DFT results

r²SCAN+rVV10 predicts that La5InTe8 (space group I-4) has a B/G of 1.93, a longitudinal elastic wave velocity (v_l) of 3.57 km s⁻¹, a shear wave velocity of 1.98 km s⁻¹, a Debye velocity of 2.20 km s⁻¹, a Debye temperature T_D of 205 K and an amorphous limit of the lattice thermal conductivity of 0.41 W/m·K.

r²SCAN+U predicts that Ba3VO5 (space group P4/ncc) has a B/G of 2.08, a longitudinal elastic wave velocity (v_l) of 4.36 km s⁻¹, a shear wave velocity of 2.36 km s⁻¹, a Debye velocity of 2.63 km s⁻¹, a Debye temperature T_D of 301 K and an amorphous limit of the lattice thermal conductivity of 0.75 W/m·K.

r2SCAN meta-GGA gives K2IrCl5·H2O (space group Pnma) a B/G of 2.11, a longitudinal elastic wave velocity (v_l) of 2.97 km s⁻¹, a shear wave velocity of 1.60 km s⁻¹, a Debye velocity of 1.78 km s⁻¹, a Debye temperature T_D of 192 K and an amorphous limit of the lattice thermal conductivity of 0.45 W/m·K.

r²SCAN+U predicts that TiSc2MnO6 (space group R3, No. 146) has a B/G of 2.33, a longitudinal elastic wave velocity (v_l) of 8.11 km s⁻¹, a shear wave velocity of 4.24 km s⁻¹, a Debye velocity of 4.74 km s⁻¹, a Debye temperature T_D of 629 K and an amorphous limit of the lattice thermal conductivity of 1.8 W/m·K.

r2SCAN meta-GGA gives Ga2Ag2Se3S (space group C2, No. 5) a B/G of 2.91, a longitudinal elastic wave velocity (v_l) of 3.73 km s⁻¹, a shear wave velocity of 1.81 km s⁻¹, a Debye velocity of 2.04 km s⁻¹, a Debye temperature T_D of 211 K and an amorphous limit of the lattice thermal conductivity of 0.49 W/m·K.

r2SCAN meta-GGA predicts that Ba2RhIn2 (space group C2/m) (remark: metallic, and in good metals electrons carry most of the heat) has a B/G of 2.55, a longitudinal elastic wave velocity (v_l) of 2.79 km s⁻¹, a shear wave velocity of 1.42 km s⁻¹, a Debye velocity of 1.59 km s⁻¹, a Debye temperature T_D of 148 K and an amorphous limit of the lattice thermal conductivity of 0.31 W/m·K.

r²SCAN+U gives Fe2SrO4 (space group P2_1/c, No. 14) a B/G of 2.55, a longitudinal elastic wave velocity (v_l) of 5.37 km s⁻¹, a shear wave velocity of 2.73 km s⁻¹, a Debye velocity of 3.06 km s⁻¹, a Debye temperature T_D of 374 K and an amorphous limit of the lattice thermal conductivity of 1.0 W/m·K.

r²SCAN+rVV10 predicts that CaSeO3 (space group P2_1/c, No. 14) has a B/G of 1.90, a longitudinal elastic wave velocity (v_l) of 3.81 km s⁻¹, a shear wave velocity of 2.12 km s⁻¹, a Debye velocity of 2.36 km s⁻¹, a Debye temperature T_D of 277 K and an amorphous limit of the lattice thermal conductivity of 0.70 W/m·K.